Relaxed structures from a DFT study of interstitial H at the Sb core of the 90° Shockley partial in GaSb (F-43m)

They can include metastable forms and reference structures, such as a clean host or a free molecule. Learned potentials proposed many of the starting structures, and made any amorphous part.

The defect in the dipole's cell (Ga288HSb288, charge -1), relaxed in r2SCAN:
577
Lattice="21.2393 -21.3152 0.0118 23.7565 21.3152 -0.032 0 0 17.3492" pbc="T T T"
Sb 22.13 -18.214 0.02
Ga 24.602 -17.317 0.018
Sb 24.489 -14.663 0.013
Sb 16.99 -14.637 0.013
Ga 19.498 -13.748 0.019
Ga 26.952 -13.735 0.005
Sb 11.88 -11.102 0.023
Sb 19.45 -11.086 0.013
Sb 26.905 -11.1 0.002
Ga 21.959 -10.206 0.009
Sb 29.381 -7.614 -0.007
Sb 21.98 -7.548 0.01
Ga 31.87 -6.804 0.017
Ga 24.486 -6.659 0.004
Ga 9.303 -6.623 0.02
Ga 16.983 -6.646 0.003
Sb 31.908 -4.192 0.016
Sb 9.215 -3.959 0.024
Sb 17.102 -3.985 -0.002
Sb 24.595 -4.001 0.004
Sb 39.173 -4.036 0.032
Ga 4.152 -3.106 0.022
Ga 19.652 -3.108 0.003
Ga 27.099 -3.1 -0.005
Sb 20.002 -0.46 0.004
Sb 41.327 -0.467 0.011
Ga 1.25 0.444 0.043
Ga 22.515 0.456 -0.012
Sb 22.85 3.104 0
Sb 15.519 3.235 0.001
Ga 25.376 4.005 -0.003
Ga 40.902 4.018 -0.016
Ga 17.995 4.061 0.002
Sb 33.093 6.587 0
Sb 18.067 6.694 0.003
Sb 25.499 6.664 -0.001
Ga 28.022 7.543 -0.001
Ga 20.55 7.574 -0.003
Sb 20.571 10.221 0
Sb 28.062 10.207 -0.001
Ga 15.605 11.068 0.017
Ga 23.059 11.113 -0.007
Ga 30.58 11.092 0.008
Sb 15.571 13.705 0.049
Sb 23.021 13.767 -0.009
Sb 30.556 13.762 -0.003
Ga 18.03 14.632 0.005
Ga 25.514 14.655 -0.01
Sb 25.414 17.311 -0.013
Ga 20.388 18.191 -0.003
Ga 34.354 -3.268 0.072
Sb 3.789 -0.45 0.106
Ga 8.607 0.428 0.083
Ga 38.789 0.359 0.125
Ga 14.946 0.677 0.345
Ga 12.66 0.664 1.345
Sb 13.227 -3.862 2.008
Sb 11.882 3.156 2.027
Sb 30.633 -11.096 2.144
Ga 13.173 -6.551 2.098
Ga 15.856 -3.047 2.146
Sb 30.984 -0.538 2.135
Ga 26.218 0.457 2.134
Ga 7.039 4.054 2.126
Ga 14.291 4.15 2.135
Ga 9.424 7.593 2.099
Sb 18.41 -18.203 2.189
Ga 20.893 -17.297 2.191
Sb 20.762 -14.644 2.184
Sb 28.197 -14.624 2.156
Ga 15.7 -13.769 2.187
Ga 23.253 -13.76 2.179
Sb 15.665 -11.088 2.176
Sb 23.2 -11.105 2.176
Ga 33.138 -10.285 2.162
Ga 10.62 -10.168 2.194
Ga 18.191 -10.199 2.185
Ga 25.688 -10.211 2.175
Sb 33.123 -7.665 2.165
Sb 25.7 -7.563 2.174
Sb 10.635 -7.469 2.183
Sb 18.213 -7.529 2.191
Ga 20.741 -6.656 2.182
Ga 28.191 -6.691 2.162
Ga 35.568 -6.709 2.224
Sb 5.46 -3.97 2.2
Sb 20.858 -3.994 2.19
Sb 28.27 -4.041 2.161
Ga 30.761 -3.193 2.159
Ga 23.383 -3.096 2.174
Ga 7.966 -3.023 2.236
Ga 37.987 -3.027 2.189
Sb 37.324 -0.463 2.159
Sb 16.409 -0.432 2.246
Sb 23.681 -0.443 2.178
Ga 18.898 0.448 2.205
Ga 42.546 0.455 2.156
Sb 33.856 2.856 2.236
Sb 4.605 3.098 2.176
Sb 19.146 3.104 2.173
Sb 26.619 3.101 2.163
H 35.635 3.147 2.211
Ga 21.642 4.005 2.171
Ga 29.192 3.965 2.161
Ga 37.385 4.009 2.169
Sb 29.287 6.638 2.166
Sb 36.91 6.629 2.163
Sb 21.761 6.661 2.166
Sb 14.355 6.76 2.167
Ga 31.834 7.488 2.189
Ga 16.847 7.571 2.171
Ga 24.261 7.563 2.166
Sb 16.853 10.204 2.177
Sb 24.303 10.222 2.165
Sb 31.869 10.188 2.173
Ga 19.327 11.103 2.167
Ga 26.808 11.116 2.165
Sb 19.285 13.749 2.165
Sb 26.787 13.778 2.163
Ga 21.762 14.642 2.161
Ga 29.295 14.68 2.168
Sb 21.656 17.291 2.155
Ga 24.125 18.191 2.153
Sb 23.805 20.85 2.165
Sb 35.564 -4.068 2.264
Ga 5.096 0.455 2.259
Sb 7.686 -0.359 2.422
Ga 33.552 0.2 2.404
Sb 12.671 -0.381 3.876
Ga 38.827 0.378 4.136
Ga 12.08 -2.975 4.231
Ga 10.678 4.109 4.226
Sb 24.49 -14.658 4.349
Ga 26.966 -13.769 4.34
Sb 19.456 -11.094 4.349
Sb 26.91 -11.124 4.338
Ga 29.392 -10.254 4.319
Ga 14.396 -10.161 4.337
Ga 21.963 -10.213 4.346
Sb 21.986 -7.555 4.345
Sb 29.379 -7.624 4.328
Sb 14.409 -7.467 4.308
Ga 31.878 -6.848 4.325
Ga 24.487 -6.66 4.342
Sb 31.872 -4.237 4.311
Sb 24.596 -4.005 4.34
Sb 39.205 -4.033 4.324
Ga 27.1 -3.119 4.331
Sb 27.344 -0.464 4.331
Sb 41.362 -0.461 4.317
Ga 29.837 0.403 4.288
Ga 1.263 0.454 4.344
Sb 15.438 3.101 4.279
Sb 22.858 3.107 4.34
Sb 8.212 3.226 4.33
Ga 17.923 3.987 4.335
Ga 25.385 4.01 4.331
Ga 40.908 4.016 4.334
Sb 18.037 6.641 4.335
Sb 10.662 6.737 4.252
Sb 25.511 6.674 4.331
Ga 20.524 7.54 4.334
Ga 13.136 7.601 4.336
Ga 28.034 7.564 4.329
Sb 13.126 10.221 4.34
Sb 20.558 10.193 4.33
Sb 28.086 10.236 4.329
Ga 15.615 11.072 4.342
Ga 23.045 11.095 4.334
Ga 30.61 11.14 4.332
Sb 23.011 13.75 4.33
Sb 30.621 13.829 4.328
Ga 18.046 14.636 4.331
Ga 25.501 14.641 4.33
Sb 25.391 17.296 4.326
Ga 20.418 18.195 4.326
Sb 22.141 -18.207 4.361
Ga 24.614 -17.308 4.359
Sb 16.997 -14.643 4.354
Ga 19.504 -13.753 4.352
Sb 11.881 -11.109 4.357
Ga 16.956 -6.609 4.359
Ga 9.387 -6.501 4.361
Sb 17.041 -3.937 4.369
Sb 9.415 -3.791 4.364
Ga 4.119 -3.119 4.357
Ga 19.613 -3.086 4.356
Sb 3.771 -0.459 4.361
Sb 19.964 -0.438 4.435
Ga 15.155 0.429 4.396
Ga 22.504 0.458 4.379
Sb 30.387 3.034 4.369
Sb 38.423 3.043 4.39
Sb 33.092 6.577 4.389
Ga 35.631 7.505 4.361
Sb 15.589 13.704 4.351
Ga 34.294 -3.304 4.467
Ga 32.999 3.881 4.53
Ga 8.798 0.66 4.697
Sb 33.839 -0.716 4.953
Ga 11.078 0.652 5.7
Sb 31.207 -0.668 6.269
Sb 37.769 -0.474 6.401
Sb 11.825 3.141 6.374
Ga 9.435 7.577 6.441
Sb 18.402 -18.205 6.545
Ga 20.889 -17.303 6.535
Sb 20.757 -14.647 6.527
Sb 28.196 -14.613 6.524
Ga 23.251 -13.763 6.522
Ga 15.721 -13.74 6.517
Sb 15.68 -11.071 6.501
Sb 23.199 -11.107 6.517
Sb 30.637 -11.102 6.485
Ga 10.622 -10.169 6.526
Ga 18.201 -10.195 6.514
Ga 25.688 -10.215 6.505
Ga 33.124 -10.244 6.516
Sb 25.702 -7.566 6.509
Sb 33.116 -7.62 6.519
Sb 10.633 -7.473 6.526
Sb 18.229 -7.533 6.509
Ga 35.606 -6.792 6.548
Ga 20.752 -6.657 6.512
Ga 28.197 -6.704 6.5
Ga 13.168 -6.554 6.498
Sb 28.263 -4.061 6.502
Sb 5.432 -4.006 6.515
Sb 20.871 -4 6.509
Sb 13.215 -3.863 6.487
Ga 30.758 -3.263 6.466
Ga 7.925 -3.052 6.512
Ga 23.397 -3.101 6.511
Ga 37.98 -3.145 6.49
Sb 23.725 -0.452 6.529
Ga 26.228 0.473 6.516
Ga 42.569 0.458 6.479
Sb 4.604 3.112 6.519
Sb 19.122 3.094 6.511
Sb 26.598 3.117 6.512
Ga 14.308 4.007 6.464
Ga 21.632 3.993 6.505
Ga 29.146 4 6.511
Ga 37.062 3.994 6.525
Ga 7.05 4.067 6.526
Sb 14.335 6.655 6.484
Sb 21.754 6.654 6.504
Sb 29.277 6.665 6.504
Sb 36.966 6.659 6.513
Ga 16.817 7.54 6.498
Ga 24.258 7.549 6.502
Ga 31.817 7.541 6.527
Sb 16.841 10.182 6.506
Sb 24.299 10.208 6.501
Sb 31.859 10.222 6.508
Ga 19.322 11.078 6.496
Ga 26.804 11.095 6.5
Sb 19.292 13.724 6.486
Sb 26.775 13.757 6.497
Ga 21.764 14.642 6.5
Ga 29.28 14.65 6.492
Sb 21.667 17.296 6.495
Ga 24.137 18.201 6.5
Sb 23.857 20.868 6.506
Sb 35.582 -4.166 6.581
Ga 15.808 -3.005 6.562
Sb 7.344 -0.436 6.619
Ga 4.866 0.45 6.569
Ga 18.665 0.454 6.596
Sb 34.547 3.034 6.609
Sb 16.065 -0.346 6.747
Ga 35.31 0.455 6.816
Sb 11.074 -0.413 8.208
Ga 30.118 0.435 8.549
Sb 14.445 -7.515 8.644
Sb 39.212 -4.089 8.643
Ga 11.71 -3.005 8.558
Sb 27.535 -0.457 8.604
Ga 38.904 0.411 8.591
Sb 30.473 3.08 8.631
Ga 10.692 4.088 8.561
Sb 10.652 6.715 8.609
Ga 13.136 7.56 8.647
Sb 22.141 -18.208 8.707
Ga 24.612 -17.307 8.698
Sb 24.5 -14.651 8.69
Sb 16.984 -14.639 8.693
Ga 19.493 -13.749 8.695
Ga 26.965 -13.716 8.681
Sb 11.884 -11.096 8.697
Sb 19.45 -11.087 8.69
Sb 26.927 -11.075 8.677
Ga 14.408 -10.193 8.673
Ga 21.96 -10.204 8.685
Ga 29.418 -10.205 8.654
Sb 29.432 -7.561 8.669
Sb 21.986 -7.544 8.686
Ga 24.495 -6.654 8.68
Ga 31.926 -6.702 8.683
Ga 9.302 -6.621 8.695
Ga 16.983 -6.644 8.681
Sb 31.97 -4.055 8.679
Sb 9.213 -3.957 8.699
Sb 17.103 -3.984 8.675
Sb 24.612 -3.994 8.681
Ga 4.154 -3.108 8.703
Ga 19.653 -3.105 8.684
Ga 27.126 -3.101 8.671
Sb 20.008 -0.457 8.688
Sb 41.402 -0.465 8.655
Ga 1.271 0.45 8.743
Ga 22.524 0.458 8.683
Sb 8.276 3.106 8.664
Sb 22.848 3.107 8.681
Sb 38.36 3.051 8.683
Sb 15.518 3.233 8.675
Ga 33.08 3.91 8.708
Ga 25.374 4.008 8.685
Ga 40.854 4.015 8.675
Ga 17.992 4.066 8.675
Sb 33.1 6.603 8.677
Sb 18.064 6.698 8.671
Sb 25.499 6.666 8.677
Ga 28.024 7.542 8.681
Ga 35.631 7.524 8.673
Ga 20.547 7.577 8.671
Sb 13.127 10.186 8.654
Sb 20.569 10.224 8.672
Sb 28.062 10.207 8.676
Ga 15.615 11.044 8.682
Ga 23.059 11.111 8.67
Ga 30.578 11.095 8.682
Sb 15.591 13.674 8.706
Sb 23.022 13.764 8.669
Sb 30.554 13.765 8.671
Ga 18.056 14.587 8.655
Ga 25.515 14.654 8.669
Sb 25.415 17.31 8.668
Ga 20.411 18.183 8.661
Ga 34.477 -3.273 8.795
Sb 3.802 -0.45 8.795
Ga 8.604 0.427 8.761
Ga 14.943 0.676 9.021
Sb 35.013 -0.69 9.238
Ga 12.657 0.664 10.02
Sb 37.594 -0.65 10.628
Sb 13.227 -3.86 10.682
Sb 11.881 3.155 10.701
Sb 28.197 -14.622 10.832
Sb 23.208 -11.099 10.849
Sb 30.63 -11.096 10.82
Ga 33.128 -10.281 10.831
Ga 25.697 -10.199 10.849
Sb 33.113 -7.658 10.837
Sb 25.72 -7.548 10.846
Ga 28.215 -6.664 10.836
Ga 13.173 -6.548 10.773
Sb 28.314 -4.01 10.84
Ga 38.012 -3.261 10.832
Ga 23.398 -3.091 10.85
Ga 15.854 -3.045 10.821
Sb 31.093 -0.488 10.802
Sb 23.745 -0.443 10.844
Ga 26.314 0.451 10.809
Ga 42.524 0.464 10.842
Sb 19.141 3.11 10.847
Sb 26.644 3.102 10.834
Ga 29.222 3.947 10.845
Ga 36.936 3.854 10.834
Ga 21.635 4.011 10.848
Ga 7.043 4.055 10.802
Ga 14.29 4.148 10.808
Sb 29.3 6.629 10.838
Sb 36.892 6.566 10.831
Sb 21.758 6.668 10.843
Sb 14.356 6.756 10.84
Ga 9.423 7.593 10.773
Ga 16.849 7.566 10.845
Ga 24.259 7.565 10.844
Sb 24.301 10.223 10.843
Sb 31.868 10.199 10.846
Ga 19.328 11.099 10.844
Ga 26.807 11.115 10.842
Sb 19.286 13.744 10.844
Sb 26.786 13.777 10.842
Ga 21.761 14.639 10.839
Ga 29.294 14.679 10.845
Sb 21.652 17.29 10.834
Ga 24.121 18.192 10.833
Sb 18.396 -18.197 10.865
Ga 20.885 -17.295 10.868
Sb 20.762 -14.642 10.859
Ga 15.662 -13.795 10.859
Ga 23.254 -13.754 10.854
Sb 15.656 -11.106 10.85
Ga 10.622 -10.161 10.868
Ga 18.18 -10.206 10.86
Sb 10.635 -7.465 10.857
Sb 18.214 -7.533 10.866
Ga 35.596 -6.835 10.911
Ga 20.742 -6.655 10.857
Sb 5.46 -3.972 10.879
Sb 20.868 -3.992 10.863
Ga 30.816 -3.147 10.856
Ga 7.966 -3.024 10.913
Sb 16.407 -0.43 10.921
Ga 5.099 0.454 10.947
Ga 18.893 0.453 10.88
Sb 34.288 3.012 10.917
Sb 4.61 3.098 10.854
Ga 31.84 7.504 10.863
Sb 16.856 10.195 10.852
Sb 23.788 20.852 10.851
Sb 35.583 -4.216 10.97
Sb 7.688 -0.36 11.103
Ga 33.568 0.435 11.113
Sb 12.669 -0.38 12.55
Ga 12.08 -2.975 12.905
Sb 41.238 -0.464 12.947
Ga 38.656 0.43 12.943
Ga 10.678 4.106 12.901
Sb 10.661 6.733 12.925
Sb 22.144 -18.207 13.031
Ga 24.617 -17.305 13.032
Sb 16.977 -14.656 13.02
Sb 24.49 -14.656 13.023
Ga 19.489 -13.763 13.023
Ga 26.967 -13.764 13.015
Sb 11.885 -11.104 13.028
Sb 19.451 -11.101 13.021
Sb 26.914 -11.117 13.012
Ga 14.396 -10.157 13.006
Ga 21.96 -10.214 13.017
Ga 29.394 -10.241 12.995
Sb 21.991 -7.555 13.016
Sb 29.387 -7.608 13.005
Sb 14.411 -7.464 12.981
Ga 31.884 -6.816 13.003
Ga 24.494 -6.654 13.012
Ga 16.957 -6.606 13.031
Ga 9.388 -6.502 13.036
Sb 31.905 -4.199 13.008
Sb 39.201 -4.057 13.045
Sb 24.617 -3.998 13.011
Sb 17.044 -3.934 13.041
Sb 9.416 -3.793 13.04
Ga 4.115 -3.12 13.034
Ga 19.617 -3.083 13.025
Ga 27.124 -3.1 13.009
Sb 3.757 -0.461 13.041
Sb 27.449 -0.454 13.016
Ga 29.993 0.381 13.05
Ga 1.242 0.451 13.031
Ga 22.523 0.456 13.032
Sb 30.448 3.037 13.04
Sb 15.437 3.102 12.954
Sb 22.86 3.107 13.007
Sb 38.318 3.084 12.995
Sb 8.214 3.224 13.005
Ga 17.921 3.99 13.012
Ga 25.388 4.004 12.997
Ga 40.841 3.996 12.989
Sb 18.035 6.644 13.015
Sb 25.514 6.669 13.002
Ga 20.521 7.546 13.013
Ga 35.63 7.512 13.002
Ga 13.133 7.598 13.007
Ga 28.04 7.557 12.999
Sb 13.122 10.216 13.007
Sb 20.553 10.2 13.014
Sb 28.088 10.23 13.001
Ga 15.621 11.035 13.029
Ga 23.042 11.098 13.012
Ga 30.61 11.14 13.006
Sb 23.005 13.753 13.012
Sb 30.622 13.829 13.004
Ga 18.046 14.612 13.022
Ga 25.497 14.642 13.007
Sb 25.385 17.297 13.004
Ga 20.402 18.198 12.999
Ga 34.344 -3.282 13.114
Sb 19.977 -0.436 13.097
Ga 15.152 0.43 13.069
Ga 33.054 3.903 13.094
Sb 33.095 6.596 13.057
Sb 15.599 13.658 13.059
Ga 8.802 0.659 13.374
Sb 33.94 -0.687 13.471
Ga 11.081 0.652 14.377
Sb 31.326 -0.662 15.116
Sb 11.826 3.142 15.05
Ga 14.309 4.008 15.14
Ga 9.432 7.572 15.113
Sb 18.387 -18.209 15.183
Ga 20.88 -17.31 15.195
Sb 20.749 -14.653 15.196
Sb 28.193 -14.617 15.198
Ga 23.245 -13.766 15.193
Ga 15.72 -13.738 15.187
Sb 15.68 -11.069 15.171
Sb 23.196 -11.109 15.189
Sb 30.632 -11.11 15.158
Ga 33.119 -10.256 15.183
Ga 10.623 -10.171 15.197
Ga 18.202 -10.195 15.186
Ga 25.686 -10.214 15.178
Sb 25.702 -7.562 15.182
Sb 33.101 -7.637 15.192
Sb 10.635 -7.475 15.201
Sb 18.23 -7.533 15.18
Ga 35.587 -6.798 15.227
Ga 20.754 -6.657 15.182
Ga 28.195 -6.688 15.175
Ga 13.169 -6.554 15.171
Sb 5.433 -4.008 15.189
Sb 20.873 -4 15.177
Sb 28.275 -4.041 15.182
Sb 13.217 -3.863 15.161
Ga 30.779 -3.251 15.182
Ga 37.942 -3.165 15.206
Ga 7.926 -3.053 15.187
Ga 23.399 -3.102 15.177
Ga 15.809 -3.004 15.234
Sb 23.729 -0.453 15.185
Sb 37.705 -0.498 15.207
Ga 4.867 0.448 15.239
Ga 42.46 0.442 15.153
Ga 26.233 0.465 15.166
Sb 34.535 3.041 15.225
Sb 4.604 3.11 15.191
Sb 19.123 3.094 15.183
Sb 26.602 3.111 15.173
Ga 21.634 3.991 15.174
Ga 29.152 3.994 15.157
Ga 37.039 4.006 15.188
Ga 7.049 4.064 15.199
Sb 14.334 6.657 15.158
Sb 21.755 6.653 15.177
Sb 29.279 6.66 15.176
Sb 36.964 6.667 15.167
Ga 16.818 7.536 15.183
Ga 24.26 7.546 15.172
Ga 31.816 7.541 15.195
Sb 16.84 10.178 15.202
Sb 24.299 10.206 15.174
Sb 31.86 10.222 15.184
Ga 19.317 11.088 15.184
Ga 26.805 11.093 15.171
Sb 19.279 13.737 15.192
Sb 26.775 13.755 15.17
Ga 29.281 14.648 15.167
Ga 21.752 14.65 15.177
Sb 21.649 17.307 15.177
Ga 24.122 18.205 15.173
Sb 23.786 20.866 15.168
Sb 35.546 -4.177 15.262
Sb 7.345 -0.438 15.292
Ga 18.669 0.453 15.26
Sb 16.067 -0.345 15.417
Ga 35.269 0.465 15.402
Sb 11.077 -0.413 16.883
Ga 11.712 -3.006 17.232
Ga 30.005 0.386 17.214
Ga 10.692 4.089 17.237
Ga 14.407 -10.196 17.343
Ga 29.392 -10.244 17.327
Sb 14.444 -7.518 17.317
Sb 33.896 -0.69 17.299
Sb 27.439 -0.455 17.312
Sb 30.401 3.046 17.305
Sb 38.419 3.037 17.294
Sb 8.276 3.106 17.338
Ga 32.988 3.893 17.262
Sb 10.652 6.716 17.283
Ga 35.627 7.515 17.322
Ga 13.136 7.562 17.321
Sb 13.126 10.188 17.326
